| Compound | Symmetry | Case | Functional | Remark | Result |
|---|---|---|---|---|---|
| Hf-Zn-Cu-Al compound HfZnCuAl | No. 216 | - | DFT-r2SCAN | - | orientationally averaged unscreened plasma frequency 4.583 eV; orientation-averaged ρλ product 17.19 10⁻¹⁶ Ω m² |
| Ga2NAs | R3m | at 6 GPa | DFT-r2SCAN | doubtful | orientationally averaged unscreened plasma frequency 2.284 eV; intraband plasma energy for polarisation parallel to the basal plane 2.553 eV; Drude ħω_p (c-axis component) 1.616 eV |